Simulation summary

formula & space group & case & functional & remark & result \\
\hline
isolated Ar⁰–Cd⁰ atom pair & - & lowest-lying state found, unrestricted orbitals & scalar-relativistic r2SCAN & spin-contaminated, so the true ground state's may differ & number of unpaired electrons (n_α − n_β) at r = 0.4 Å 0.00 \\
amorphous In-Zn oxide (In:Zn = 1:5) & - & O atom (bonded to 4 Zn; 3.86 Å from the defect) at interstitial H (charge -1; as a hydroxyl; nearest metals Zn at 2.3 Å, Zn at 2.4 Å, Zn at 2.4 Å, Zn at 2.5 Å and In at 2.8 Å) & HSE06 on r2SCAN geometries & such values missed their lab check; a learned potential made the glass; it may ionize in a larger cell; metals trap two of the electrons, and in HSE06 such forms are almost never as stable as charge +1 & ¹⁷O C_Q 2.58 MHz \\
tetragonal (P42/nmc) ZrO2 with Al on 12.5% of the cation sites, Ti on 6.25% of the cation sites and compensating vacancies on 3.12% of the O sites & - & stress-free, one quasi-random Zr26Al4Ti2O62 cell & DFT-r2SCAN & not checked against measurements & shortest cell edge in the pseudocubic setting 5.052 Å; intermediate-length cell edge in the pseudocubic setting 5.069 Å; max(a_pc, b_pc, c_pc) 5.245 Å \\
CHCHCHCHCHCH2CHC(ads) on Al-terminated CuAl2(001), θ phase & - & - & rev-vdW-DF2 & - & net Bader charge of the adsorbate -4.29 e; adsorption-induced work function change at a coverage of one adsorbate per 1.46 nm² -0.08 eV; highest harmonic wavenumber of the adsorbate 2993 cm-1 \\
clean AlN(10-10) slab & - & surface Al atom (bonded to 3 N, and to F of the adsorbate; 0.1 Å above the adsorbate-free surface's top heavy atom; Al-N 1.88 to 1.95 Å, Al-adsorbate F 1.66 Å; one of 2 alike) beside reacted WF6 (split into F4W (on Al and N) and 2 × F (on Al)), adsorption density 1.08 nm⁻² & r2SCAN ΔSCF on r2SCAN+rVV10 geometries & its lab check passed, but had no case like this; its calibration, in a metal, may not carry over; other products may be lower & Al 2p3/2 core-level binding energy (CLBE, from the surface's pre-adsorption vacuum level, aligned to one measured peak) 78.14 eV \\
methyl-functionalized amorphous SiO2 (model of SiOCH) with 2.8 Si-CH3/nm² and 1.4 OH/nm² & - & reaction O-H* + hexyne → O-(hexyne·H)* (hexyne = 3-hexyne), slab cell with a surface area of 1.45 nm² & HSE06-D3(BJ)//r2SCAN+rVV10 & not checked against measurements; one patch of a glass that a learned potential made; the slab may have a lower form & ΔE, separated reactants → adsorbed products -1.73 eV \\
CH3NC on the Ru/Si-terminated CsCl-type RuSi(110) surface & - & - & optB88-vdW//rev-vdW-DF2 & the same calculation in rev-vdW-DF2 missed its lab check & ΔE_form with CH4, NH3 and H2 gases as the energy reference 2.49 eV \\
gas-phase reaction W(OiPr)6 → W(OiPr)5 + OiPr & - & - & ωB97M(2)//PBE0-D3(BJ) & not checked against measurements & BDE at 298 K 335.9 kJ/mol \\
gaseous SeI2 & - & name: selenium diiodide & ωB97X-D3(BJ) & - & harmonic wavenumber of normal mode 1 of 3 in order of increasing frequency 80 cm-1; harmonic wavenumber of normal mode 2 of 3 in order of increasing frequency 271 cm-1; harmonic wavenumber of normal mode 3 of 3 in order of increasing frequency 282 cm-1 \\
monoclinic ZrO2 & P21/c & Cu on Zr's site, charge +1, spin 1, about C1 symmetry, nucleus: O with 3 Zr at 2.08 to 2.19 Å and 1 O at 2.30 Å, 4.96 Å from the atom with the most spin & DFT-HSE06 & a lower, rearranged state exists & ¹⁷O principal hyperfine coupling constant (smallest in magnitude) -3.45 MHz; intermediate-magnitude principal value of the ¹⁷O hyperfine tensor -3.90 MHz; largest-magnitude principal value of the ¹⁷O hyperfine tensor -61.7 MHz; core-polarization contribution to the ¹⁷O isotropic hyperfine coupling constant 16.5 MHz \\
amorphous HfO2 with 6.7 OH per nm² & - & reaction Hf(NEtMe)4 → HfC12H32N4(H)* (in which the surface's O-H bond parts, with what it took from the surface in brackets; Hf(NEtMe)4 = tetrakis(ethylmethylamido)hafnium) at a full inhibitor layer of trimethoxy(propyl)silane (bound by Si(nPr)(OMe)3 + H* → SiC5H13O2* + CH4O; 2.5 per nm²), 1.19 nm² cell & rev-vdW-DF2//r2SCAN+rVV10 & not checked against measurements; an unconfirmed saddle; one patch of a glass that a learned potential made & transition-state energy relative to the separated reactants 1.54 eV; activation barrier relative to the adsorbed state 2.23 eV; change in transition-state energy on inhibition, inhibited minus uninhibited, most favourable site on each surface 2.77 eV \\
gas-phase dissociative electron attachment e⁻ + (SiMe2O)3 → C5H15O3Si3 (SMILES C[Si]1O[Si](C)(C)O[Si](C)(C)O1) + CH3⁻ & - & parent molecule: hexamethylcyclotrisiloxane & PBE0-D3(BJ)//ωB97X-D3(BJ) & not checked against measurements & thermochemical threshold E_th(0 K) 4.03 eV \\
gas-phase dissociative electron attachment e⁻ + SiF3(OtBu) → SiF3⁻ + OtBu & - & - & B2GP-PLYP-D3(BJ)//ωB97X-D3(BJ) & not checked against measurements & thermochemical threshold E_th(0 K) 3.21 eV \\
GaN, layered hexagonal, buckling suppressed by constraint, In dopant on 33.3% of cation sites & - & ε_xx = ε_yy = 0% referred to the wurtzite phase's (0001) plane, one SQS realization, Ga32In16N48 & DFT-PBEsol & not checked against measurements & lattice constant a 3.299 Å; cell length c 5.301 Å \\
Ca/Nb co-substituted ZrO2 (monoclinic, P21/c) with cation fractions of 3.12% and 6.25%, respectively & - & unstressed, disorder represented by a single Zr29Nb2CaO64 quasirandom cell & DFT (LDA) & not checked against measurements & shortest cell edge in the pseudocubic setting 5.080 Å; intermediate-length cell edge in the pseudocubic setting 5.180 Å; max(a_pc, b_pc, c_pc) 5.233 Å \\
clean NiAl(110) slab & - & Cl atom (bonded to Mo, and to Al of the surface; one of 4 alike) of intact adsorbed MoCl5, adsorption density 1.08 nm⁻² & RPBE ΔSCF on r2SCAN+rVV10 geometries & its lab check passed, but had no case like this; may be in another magnetic state & Cl 2p3/2 XPS peak position on a Fermi-referenced binding-energy scale calibrated with one measured line 198.07 eV \\
interstitial H near the interface of amorphous Al2O3 on amorphous InGaZnO4 & - & 2.1 Å into the amorphous InGaZnO4 from interface 1, bonded to 1 O at charge +1, bonded to 1 Zn at charge -1 & DFT-HSE06 & one site in one model; a metastable level; this method missed its lab check; includes rebonding & vertical charge transition level above the VBM of amorphous InGaZnO4 (charge -1 → 0) 0.27 eV; Franck-Condon shift in the final state of the -1 → 0 charge transition 1.46 eV; configuration coordinate displacement ΔQ for the 0/-1 transition 17.7 amu^½ Å \\
CuAu-ordered GaAlAs2 & - & chromium-for-gallium substitution (Cr_Ga), chemically ordered alloy & DFT-HSE06 & - & minimum Cr–As interatomic distance in charge state +1 2.44 Å; Cr dopant offset from the lattice site at q = +1 0.05 Å; minimum Cr–As interatomic distance in charge state 0 2.47 Å; Cr dopant offset from the lattice site at q = 0 0.03 Å; minimum Cr–As interatomic distance in charge state -1 2.49 Å; Cr dopant offset from the lattice site at q = -1 0.02 Å \\
hydrogenated amorphous silicon carbonitride (SiCN:H) with 21% H (modelled as Si46N32C26H28) & - & one CO2 molecule, at one cell's lowest site, centred 2.38 Å from the nearest atom of the undisturbed glass, closest contact O to H 2.24 Å & PBE0-D3(BJ) on r2SCAN+rVV10 geometries & not checked against measurements; the glass is a bond-switching model; for the intact gas, which may also react with the glass & incorporation energy E_inc (free-gas reference, negative means bound) -0.42 eV \\
a-Si3N4 with 4.3 NH2 sites and 4.3 NH sites per nm² of surface & - & C atom (bonded to H, 2 C and Mg; one of 6 alike) of intact adsorbed MgCp2, adsorption density 0.86 nm⁻² & r2SCAN on r2SCAN+rVV10 geometries & one small patch, and a learned potential made the glass; the surface is metastable, as it has a lower form; partly dissociated, with a bond stretched by over 18% & C Bader charge (ground state) -0.21 e; final-state Bader charge of C, including the core-hole charge -1.30 e; increase in the adsorbate's Bader electron population with the core hole (an overestimate of the charge transfer) 0.09; spread of the C 1s initial-state shifts across like atoms (highest minus lowest) 0.44 eV \\
gas-phase reaction InF2Cl → InF2 + Cl & - & - & a collision-limit estimate on PBE0-D3(BJ) & not checked against measurements & upper bound on log10(k∞/s⁻¹) at 200 °C -21.5; upper bound on log10(k∞/s⁻¹) at 300 °C -14.9; upper bound on log10(k∞/s⁻¹) at 400 °C -10.2 \\
reaction Ru(C6H6)(chd)* → Ru(cyclo[CCHCHCHCHCH])(chd)* + H* on Al-terminated RuAl(100) & - & chd: 1,3-cyclohexadiene & r2SCAN+rVV10//rev-vdW-DF2 & the same calculation in rev-vdW-DF2 missed its lab check; the barrier may be too low, as DFT didn't follow the whole path & E_a from the adsorbed reactant 0.87 eV; transition-state energy relative to the gas-phase reactant 0.19 eV \\
clean TiN(100) slab & - & Cl atom (in Cl2HSi; bonded to Si, and to Ti of the surface; one of 2 alike) of reacted SiHCl3 (split into Cl2HSi (on Ti) and Cl (on Ti)), adsorption density 0.86 nm⁻² & RPBE ΔSCF on r2SCAN+rVV10 geometries & not checked against measurements; other products may be lower & BE(Cl 2p3/2) + Φ(adsorbate-free surface) − BE(Cl 2p3/2, Cl bonded to Si in SiHCl3 gas) -4.13 eV \\
Cu (111), bare & - & inhibitor layer of butylphosphonic acid (bound by BuPO3H2 → PC4H10O3* + ½ H2), slab cell with a surface area of 1.48 nm² & rev-vdW-DF2//r2SCAN+rVV10 & r2SCAN+rVV10 missed its lab check on layers' densities and losses & θ_sat, until sites run out or further molecules gain over 1.0 eV less than the first 5.4 molecules per nm² \\
aqueous conversion of [Pb(C6H4O2)(H2O)2] (seesaw, singlet, ligand bound by 2 phenolic O) to [Pb(C6H4O2)(H2O)3] (square pyramidal, singlet, ligand bound by 2 phenolic O) & - & balanced by liquid water; ligand, in any protonation state: catecholate & ωB97M-V/SMD//B3LYP-D4 with 12 explicit outer waters and a learned potential's vibrations & not checked against measurements; unsure by about 10 kJ/mol & standard Gibbs energy change at 25 °C 8.0 kJ/mol \\
a-InGaZnO4 & - & O atom (bonded to 1 In, 1 Ga and 1 Zn; 4.00 Å from the defect) at an O vacancy (charge 0; the missing O was bonded to 2 In, 1 Ga and 1 Zn; nearest metals In at 1.8 Å, Zn at 1.9 Å, Ga at 2.2 Å, In at 2.7 Å and Zn at 3.2 Å) & DFT-r2SCAN & such values missed their lab check; a learned potential made the glass & ¹⁷O C_Q 4.28 MHz; EFG asymmetry parameter η 0.76 \\
CH3CHCHCH2(ads) → CH2CHCHCH2(ads) + H(ads) on the Ir(211) surface & - & - & rev-vdW-DF2 & not checked against measurements & reaction energy E_rxn, non-interacting separate adsorbates -0.64 eV \\
amorphous mixed oxide of indium, gallium and zinc in the atomic proportions 2:3:1 & - & In atom (bonded to 6 O at 2.09 to 2.36 Å), quenched, defect-free, sample ID 2 & DFT-r2SCAN & such values missed their lab check, which had only other elements; a learned potential made the glass & QCC C_Q for In-115 127 MHz; EFG asymmetry parameter η 0.80 \\
the gas-phase dissociative ionization e⁻ + BMe2(StBu) → BMe2 + StBu⁺ (rearranged) + 2 e⁻ & - & - & r2SCAN-D4//ωB97X-D3(BJ) & not checked against measurements & thermochemical threshold E_th(0 K) 10.53 eV \\
transition state of the gas-phase silylation Ir(acac)(cod) + Si2H6 → Ir(SiH3)(cod) + SiH3OC(CH3)(CHC(CH3)(O)) & - & singlet path, step 1 of 2; acac: acetylacetonate, cod: 1,5-cyclooctadiene & ωB97X-D3(BJ) & - & Ir–O separation for the bond that undergoes scission in the reaction 2.07 Å; MBO(Ir–O) for the bond broken during the reaction 0.80; internuclear distance R(Si-Si) of the bond that undergoes scission 2.39 Å; Mayer bond order of the breaking Si–Si bond 0.88; Ir-Si internuclear distance for the bond formed in going from reactants to products 2.77 Å; Ir-Si Mayer bond order (bond formed by the reaction) 0.29 \\
gaseous Pb(OEt)4 & - & - & PBE0-D3(BJ) & - & molecular dipole 1.08 D; ε_HOMO -7.58 eV; calculated ΔE_HOMO-LUMO 4.83 eV; zero-point correction 731.3 kJ/mol; entropy at 298 K and standard pressure 619 J/(mol K); harmonic wavenumber of the strongest infrared band 1095 cm-1 \\
gaseous GeH4 & - & name: germane & ωB97M-V without VV10//ωB97X-D3(BJ) & - & μ_tot 0.00 D \\